First-principles data

PBEsol on r2SCAN+rVV10 geometries predicts that a free-standing (111) slab of cubic (Fm-3m) ZrO2 with 5 cation layers (H2O uptake: 4 per 45 Å² per face) (remark: not checked against measurements) has a relative energy of the parent bulk polymorph, referenced to bulk monoclinic P21/c of 143.3 meV per cation. one-shot HSE06 on r2SCAN+rVV10 orbitals and geometries gives a free-standing Hf0.5Zr0.5O2 slab (parent phase: tetragonal P42/nmc, orientation: (001), cation layers: 2) (indexed with a = 3.6 Å, b = 3.6 Å, c = 5.2 Å, alternating Hf/Zr layers, coverage of 2 H2O per 26 Å² surface cell on each side) (remark: not checked against measurements) a relative energy of the parent bulk polymorph, referenced to bulk monoclinic P21/c of 125.5 meV per cation.